Calculated properties

compound & theory & remark & transition-state energy relative to the separately adsorbed reactants [eV] \\
\hline
reaction CCCHO* + O* → CCCO* + OH* on the Ru(10$\bar{1}$5) surface & optB88-vdW//rev-vdW-DF2 & the same calculation in rev-vdW-DF2 missed its lab check & 1.70 \\
reaction MoF$_6$* + B* → MoF$_5$* + BF* on the Mo(110) surface & optB88-vdW//rev-vdW-DF2 & the same calculation in rev-vdW-DF2 missed its lab check; an adsorbed state has a lower form, perhaps behind a barrier; further bonds break past the saddle & 0.89 \\